Simulation summary

An ordered monolayer of the alcohol C8H18O (R-OH → RO* + ½ H2, R = octyl) on bare (110) surface of RuAl (3.19 molecules per square nanometre, with 2 in the computational cell) was studied in rev-vdW-DF2 (remark: this kind of calculation missed its lab check; r2SCAN+rVV10's magnetism here may be an artefact), where its d_SAM (top uncoated-surface atom to top adsorbate atom, excl. H) equals 7.5 angstrom. Within RPBE, BAs (F-43m) (under a constant hydrostatic pressure of 8 GPa, in tension along [111], other stresses relaxed, stress and strain counted from the hydrostatic state) is found to have a Cauchy stress at 1% tensile strain of 3.48 GPa, a Cauchy stress at 2.5% tensile strain of 8.43 GPa, a Cauchy stress at 5% tensile strain of 15.9 GPa, a Cauchy stress at 7.5% tensile strain of 22.2 GPa, a Cauchy stress at 10% tensile strain of 27.4 GPa and a Cauchy stress at 12.5% tensile strain of 31.2 GPa. Within PBEsol on HSE06 geometries, Zn on Ga's site next to a vacancy of Ga in wurtzite GaN (P63mc) (charge -1, spin 3/2, about C1 symmetry, nucleus: Ga with 4 N at 1.93 to 1.95 Å, 5.16 Å from the atom with the most spin) (remark: the sign means little, as η is near 1) is found to have a C_Q(⁶⁹Ga) of -9.07 MHz. Within r²SCAN on HSE06 geometries, Bi_La in hexagonal lanthanum sesquioxide (charge +1, spin 1/2, about C3v symmetry, nucleus: Bi with 4 O at 2.13 to 2.14 Å, part of the defect, 2.13 Å from the atom with the most spin) (remark: this charge is never the stable one) is found to have a spin-up minus spin-down electron count in the atom's Voronoi cell of 0.178 electrons. V_O defect in the interface region of HfO₂ on GaN(0001) (4.8 Å into the amorphous HfO2 from interface 1, the Ga face, (0001), of GaN against HfO2, total charge +1, reaction: H in the O vacancy → the vacancy + H on a nearby anion) was studied in r²SCAN + transition-state theory with a kT/h prefactor (remark: one path at one site in one model; a higher saddle may be missing; not checked against measurements), where its order of magnitude, log10(k/s⁻¹), of the forward rate with zero-point vibrational energy correction at 125 °C equals -22.3, its order of magnitude, log10(k/s⁻¹), of the forward rate with zero-point vibrational energy correction at 400 °C equals -7.7, its decadic logarithm of the ZPVE-corrected rate constant of the reverse reaction in s⁻¹ at 125 °C equals 6.1 and its decadic logarithm of the ZPVE-corrected rate constant of the reverse reaction in s⁻¹ at 400 °C equals 9.1. An O atom (neighbours Ga at 1.96 Å (which has 5 O), In at 2.11 Å (6 O), In at 2.19 Å (6 O), In at 2.27 Å (5 O); 2.09 Å from the defect) at an O vacancy (charge 0; the missing O was bonded to 2 In and 2 Ga; nearest metals Ga at 1.3 Å, In at 1.9 Å, In at 2.2 Å, Ga at 2.6 Å and Ga at 3.6 Å) in non-crystalline In-Ga oxide of metal composition In:Ga = 1:1 (convolved with a 1 eV broadening function, energies calibrated on the observed peak of ZnO) was studied in r²SCAN with a full core hole (remark: such values missed their lab check; a learned potential made the glass), where its O K-edge absorption onset at a cross section of 0.25 Mb equals 531.35 eV, its O K-edge absorption centroid position in the 528–548 eV window equals 538.59 eV, its oxygen K-edge absorption peak energy (1st of 3 peaks) equals 532.9 eV, its O K-edge absorption peak energy (2nd of 3 peaks) equals 536.7 eV and its O K-edge XANES peak position (peak 3 of 3) equals 542.0 eV. Within r²SCAN ΔSCF on r²SCAN+rVV10 geometries, an O atom (in a molecule with no bond to the surface; bonded to S; one of 2 alike) of intact adsorbed MeSO3H on α-cristobalite SiO₂(101) surface with 2.4 OSi(CH3)3 and 2.4 OH groups per nm² (surface coverage 0.61 nm⁻²) (remark: its lab check passed, but had no case like this; one of several forms of this termination) is found to have a binding energy E_b of the oxygen 1s level with respect to the vacuum level of the surface without adsorbates (calibrated to one measured line) of 537.24 eV, an O 1s core-level shift with respect to the substrate line of -0.03 eV, an initial-state O 1s chemical shift referenced to the substrate signal of -0.12 eV and an O 1s core-level shift from the substrate line (final-state part only) of 0.09 eV. F_S in free-standing monolayer penta-PdS₂ was studied in dielectric-dependent range-separated hybrid r²SCAN (remark: such values missed their lab check), where its donor level (+/0) above E_v equals -0.14 eV, its donor level (+/0) below E_c equals 2.89 eV, its vacuum-aligned ε(+1/0) equals -6.66 eV, its acceptor level (0/-) above E_v equals 2.07 eV, its acceptor level (0/-) below E_c equals 0.69 eV and its vacuum-aligned ε(0/-1) equals -4.46 eV. a Si dangling bond (backed by three O) with added F near the interface of SiO2 on Si0.75Ge0.25(001) strained to Si (depth in a-SiO₂ = 3.6 Å, relative to interface 2) was studied in HSE06 (remark: one site in one model; the site was built around H, so may be tight; a lower structure may be missing; not checked against measurements), where its F dissociation energy to an interstitial site 5.3 Å into a-SiO₂, E_F at the Si₀.₇₅Ge₀.₂₅ VBM (positive if bound) equals 4.29 eV, its F dissociation energy to an interstitial site 5.3 Å into a-SiO₂, midgap E_F of Si₀.₇₅Ge₀.₂₅ (positive if bound) equals 3.83 eV and its E_b,F (positive if bound) w.r.t. interstitial F 5.3 Å into amorphous SiO₂ at E_F = E_C(Si₀.₇₅Ge₀.₂₅) equals 3.38 eV. Within r²SCAN on HSE06 geometries, the (N_O + Cuᵢ) complex in monoclinic hafnium(IV) oxide (charge +1, spin 1/2, on the O site with 3 Hf at a mean 2.08 Å, about C1 symmetry, nucleus: Hf with 6 O at 2.05 to 2.25 Å, 1 N at 2.10 Å and 1 Cu at 2.52 Å, 2.52 Å from the atom with the most spin) (remark: hardly checked against measurements for such a metal; the isotropic part lacks core polarization) is found to have a ¹⁷⁷Hf Fermi contact hyperfine interaction of -8.14 MHz and a ¹⁷⁷Hf anisotropic hyperfine parameter b (A∥ = a + 2b) of 0.27 MHz. Within harmonic transition-state theory on r²SCAN+rVV10//rev-vdW-DF2, the dissociation of adsorbed SiClI into adsorbed SiI and Cl on Si/Ti-terminated C54 TiSi₂(131) (a < b < c setting) (remark: the same calculation in rev-vdW-DF2 missed its lab check on barriers; no saddle was found on the path) is found to have a log10 k_f(200 °C) in s⁻¹ of 13.0, a log10 k_f(300 °C) in s⁻¹ of 13.0, a log10 k_f(400 °C) in s⁻¹ of 13.1 and a log₁₀(k_−1/s⁻¹), reverse step, per site with θ = 1 for each reacting adsorbate, T = 300 °C of 8.2. Within HSE06, diffusion of the O vacancy along the (100) twin boundary in monoclinic ZrO₂ (charge 0) (remark: the same calculation in r2SCAN missed its lab check; a carrier is delocalized, so it depends on the cell's size) is found to have an E_m along [010] of 3.30 eV. Naᵢ diffusion in RhSi (rhodium monosilicide) (Pnma, orthorhombic) (cell setting with b < a < c) was studied in PBEsol on r²SCAN geometries (remark: not checked against measurements), where its E_m along [010] equals 1.05 eV, its activation energy for migration within the (100) plane equals 1.34 eV, its migration energy for three-dimensional diffusion equals 1.67 eV, its highest saddle-point energy along the Na diffusion path relative to bulk Na equals 5.71 eV, its energy cost of the true interstitial over the most stable form, where it replaces a host atom on its site equals 0.24 eV and its migration barrier for purely interstitial diffusion, without occupying a host lattice site equals 1.10 eV. a free-standing (011) film of 8 cation layers cut from monoclinic (P21/c) Hf0.5Zr0.5O2 (Hf and Zr in alternate planes, with 1 HF taken up on each face per 38 Å² cell) was studied in LDA on r²SCAN+rVV10 geometries (remark: not checked against measurements), where its surface energy (mean of both faces, relative to the crystal and free HF at 0 K) equals 0.51 J/m^2, its relative energy ΔE taking the bulk m-phase (P21/c) and isolated HF at 0 K as zero equals 148.8 meV per cation and its mean HF uptake energy per molecule, relative to the adsorbate-free film (negative if downhill) equals -2.932 eV. Within r²SCAN, the (B_Si + V_O) complex in hafnon (hafnium(IV) silicate) (charge +1, Cs symmetry, local vibrational mode: the highest of 3) (remark: its lab check passed, but had no case like this) is found to have a harmonic vibrational frequency shift on substituting ¹⁰B for the defect's ¹¹B of 42.4 1/cm and a harmonic wavenumber shift Δν for ¹⁸O-for-¹⁶O substitution at one oxygen atom 1.39 Å from the defect's boron of -7.8 1/cm. thermal Ir ALD on Ir(100) with CpIr(butadiene) as the precursor and O₃ as the co-reactant (doses: 10 Pa for 2 s then 100 Pa for 10 s, with 5 s purges) was studied in a mean-field microkinetic model on r²SCAN+rVV10//rev-vdW-DF2 (worse than guessing on published processes) (remark: this model missed its lab check; depends on steps whose barriers are unknown; the model has no sink for the precursor's carbon, so any that stays limits growth; no sign that the precursor is stable; the window has gaps), where its highest temperature of the ALD window, scanned from 50 to 400 °C equals 400 °C. the gas-phase dissociation Sn(OEt)4 → Sn(OEt)3 + OEt was studied in PBE0-D3(BJ)//ωB97X-D3(BJ) (remark: not checked against measurements; a structure keeps a stray imaginary mode), where its D_0 equals 2.94 eV. Within LAK ΔSCF on r²SCAN geometries, an In atom (with a share of the trapped electrons; neighbours O at 2.19, 2.22, 2.40 and 2.44 Å; nearest metal Zn at 2.94 Å; 1.94 Å from the defect) at an O vacancy with one H 2.2 Å away (charge -1; as H on metal; the missing O was bonded to 1 In and 3 Zn; the metals nearest to the vacant site are Zn at 1.5 Å, In at 1.9 Å, Zn at 2.4 Å, Zn at 2.5 Å and Zn at 3.7 Å) in amorphous In-Ga-Zn oxide (In:Ga:Zn = 2:1:2) (remark: not checked against measurements; a learned potential made the glass; metals trap two of the electrons, and in HSE06 such forms are almost never as stable as charge +1; without the cell's charged background, about 0.2 eV higher per unit of positive charge) is found to have a XPS chemical shift ΔE_b of the In 3d level relative to its mean in the defect-free film of -0.14 eV. Sc:HfO₂ in the antipolar Pbca phase, 6.25 cation% Sc, with compensating V_O on 1.56% of O sites (ε_xx = ε_yy = +3% referred to the polar phase's (001) plane, this phase's own lowest-energy orientation, one SQS realization, Hf₃₀Sc₂O₆₃) was studied in HSE06 on r²SCAN+rVV10 geometries (remark: not checked against measurements), where its calculated E_g (counting any defect levels) equals 5.19 eV. an O vacancy near the interface of amorphous La2O3 on amorphous HfO2 (5.2 Å into the amorphous HfO2 from interface 2, at a site bonded to 3 Hf) was studied in HISS (remark: one site in one model; the glass itself may hold the carrier; not converged with the cell's size; the same calculation in HSE06 missed its lab check), where its (0/-1) charge transition level above the VBM of amorphous La₂O₃ equals 4.65 eV. Within PBE0-D3(BJ)/SMD//B3LYP-D4, the aqueous cleavage of the Si-Si bond of Si(SiH3)2F-SiH3 (a cluster model of silicon) by HF2⁻ with NH4⁺ (3 further explicit waters, etchant at 1 mol/L, its parts already together, associative path) (remark: this method missed its lab check; no saddle was found, so a constrained structure stands in for it) is found to have a Gibbs free energy difference ΔG at 25 °C of transition state 1 (Si-F formation accompanied by H transfer) with respect to the sum of the isolated reactants of 47.8 kJ mol⁻¹. Vacancy-assisted Be migration in Al₃Ru₂ (I4/mmm, tetragonal) (occupying the Al lattice site, associated with a missing Al atom) was studied in optB86b-vdW on r²SCAN geometries (remark: the same calculation in r2SCAN missed its lab check), where its diffusion activation energy at constant vacancy concentration equals 0.89 eV. Within HSE06, interstitial H near the interface of Si3N4 on the polar faces of GaN (1.0 Å into the amorphous Si3N4 from interface 1, the Ga face, (0001), of GaN against Si3N4, bonded to 1 N at charge +1, bonded to 1 Si at charge -1) (remark: one site in one model; one charge is only metastable; the defect moves or rebonds away from this site; this method missed its lab check; includes rebonding) is found to have a defect transition level above the valence band of GaN for charge 0 → +1, without lattice relaxation after the transition of 1.55 eV, a Franck-Condon relaxation energy in charge state +1 after the vertical transition from 0 of 2.87 eV and a configuration-coordinate difference ΔQ between the +1 and 0 charge states of 3.3 amu^½ Å. Within harmonic transition-state theory on optB88-vdW//rev-vdW-DF2, the reaction AlH3(N(CH3)3)* → AlH3* + N(CH3)3* on Al-terminated θ-CuAl2(001) precovered with 2.2 hfac per nm² (1.83 nm² cell, hfac: hexafluoroacetylacetonate) (remark: the same calculation in rev-vdW-DF2 missed its lab check on clean surfaces' barriers; the layer has a lower arrangement that the search missed; the surface itself rearranges; counts from the reactant's rearranged layer; the search may have missed a lower arrangement of the layer; no saddle, and the path may rise further; may be too fast, as any rise to the separated fragments isn't counted) is found to have a log₁₀ of the reaction probability per gas-surface collision at 300 °C, without blocking by the layer of 0.0. The etch step *TaF2 + *F → TaF3(g) (the Ta is an adatom, and takes F from the terrace) on Ta(110) + 0.8 F nm⁻² (terrace) (periodic surface cell, 1.23 nm² in area) was studied in RPBE//r²SCAN+rVV10 (remark: not checked against measurements; a structure isn't fully relaxed), where its energy change of reaction through to fully separated products equals 2.89 eV, its product desorption energy equals 2.25 eV and its negative of the adsorption energy of the gaseous product in its most stable adsorbed form found equals 2.60 eV. Within r²SCAN, an isolated 0.68 nm thick (112̄0) slab of Ru (elemental ruthenium) (P6₃/mmc, hexagonal) (5-atomic-layer slab, ordered H adsorption on the top side at a coverage of 5 × 10¹⁴ atoms/cm²) (remark: magnetic here, unlike the bulk, perhaps spuriously) is found to have a separation of atomic planes 1 and 2 from the top after relaxation of 1.278 angstrom, a separation of atomic planes 2 and 3 from the top after relaxation of 1.353 angstrom and a separation of atomic planes 3 and 4 from the top after relaxation of 1.348 angstrom. An O atom (neighbours Ga at 1.85 Å (which has 4 O), Ga at 1.91 Å (5 O), Ga at 2.05 Å (5 O); 2.34 Å from the defect) at an O vacancy (charge +2; the missing O was bonded to 1 In and 2 Ga; nearest metals Ga at 2.1 Å, Ga at 2.3 Å, Ga at 2.5 Å, In at 2.9 Å and Ga at 2.9 Å) in amorphous InGaZnO_x (In/Ga/Zn molar ratio 1/4/1) (convolved with a 1 eV broadening function, energies calibrated on the observed peak of ZnO) was studied in r²SCAN with half a core hole (remark: such values missed their lab check; a learned potential made the glass), where its O K-edge absorption onset at a cross section of 0.25 Mb equals 532.20 eV, its O K-edge absorption centroid position in the 528–548 eV window equals 539.15 eV, its oxygen K-edge absorption peak energy (1st of 2 peaks) equals 534.4 eV and its O K-edge absorption peak energy (2nd of 2 peaks) equals 540.3 eV. Within r²SCAN on r²SCAN+rVV10 geometries, a surface O atom (bonded to H, and to Si of the adsorbate; donating an H bond to O; 1.5 Å above the adsorbate-free surface's top heavy atom) beside reacted SiH2 (turned into H3OSi (with OH from the slab, on Si)) on Si(100)(2×1) with 0.5 ML OH and 0.5 ML H paired on each dimer, with OH confined to one side of the row (surface coverage 0.85 nm⁻²) (remark: the surface is metastable, as it has a lower form; other products may be lower) is found to have an O Bader charge (ground state) of -1.48 e and a Bader charge on core-ionised O, counting the hole's positive charge of -0.86 e. An O atom (bonded to 2 In and 2 Zn; 3.78 Å from the defect) at an O vacancy (charge +2; the missing O was bonded to 3 In and 1 Zn; nearest metals Zn at 2.1 Å, In at 2.4 Å, In at 2.5 Å, In at 3.0 Å and Zn at 3.7 Å) in non-crystalline In-Zn oxide of metal composition In:Zn = 2:1 was studied in LAK on r²SCAN geometries (remark: such values missed their lab check; a learned potential made the glass; includes a lasting rearrangement of the glass), where its ¹⁷O quadrupolar coupling constant C_Q equals -2.89 MHz. Within r²SCAN-D4/SMD//B3LYP-D4, the aqueous Al(NH₂)₂(NH₃)-NHAl(NH₂)₂(NH₃) + HF₂⁻ reaction (Al–N cleavage, AlN cluster model) (3 extra explicit H2O, [etchant] = 1 M, incoming ligand coordinates to the metal first) (remark: this method missed its lab check; the change with temperature is unreliable; the metal has fewer neighbors than in many solids, so may react far more easily than its film; the metal may hold too few waters; ωB97M-V's barriers on metals are below measured ones; forms with a further bridge, which can be much lower, were left out) is found to have a log10(k_Eyring/s⁻¹) per bond at 80 °C with 1 mol/L etchant of 6.2. Within LDA, a 5-layer stack of InSe in AbbA BccB CaaC BccB AbbA stacking (stacking order: bottom → top, anions: uppercase) (remark: not checked against measurements) is found to have a perpendicular separation of neighbouring atomic planes across the gap between layers 1 and 2 from the bottom of 2.869 angstrom, a perpendicular separation of neighbouring atomic planes across the gap between layers 2 and 3 from the bottom of 2.870 angstrom, a perpendicular separation of neighbouring atomic planes across the gap between layers 3 and 4 from the bottom of 2.870 angstrom and a perpendicular separation of neighbouring atomic planes across the gap between layers 4 and 5 from the bottom of 2.869 angstrom. Within r²SCAN-D4//ωB97X-D3(BJ), H⁻ production by DEA to gas-phase PH₂(NiPr₂) with PH(NiPr₂) as the neutral fragment (remark: not checked against measurements) is found to have a thermochemical threshold at 0 K of 2.24 eV.